DFT results

| Compound | System | Theory | Remark | Passivation reaction energy (negative if exothermic) exchanging atoms with N2 molecules (Fermi level at mid-gap of β-Ga2O3) [eV] | Passivation reaction energy (negative if exothermic) from NH3, releasing 3/2 H2 (Fermi level at mid-gap of β-Ga2O3) [eV] |
|---|---|---|---|---|---|
| (V_O + N) near the interface of β-Ga$_{2}$O$_{3}$($\bar{2}$01) with overlying amorphous Al$_{2}$O$_{3}$ | 0.7 Å into the amorphous Al2O3 from interface 2 | HSE06 | one site in one model; a lower structure may be missing; not checked against measurements | 3.12 | 4.23 |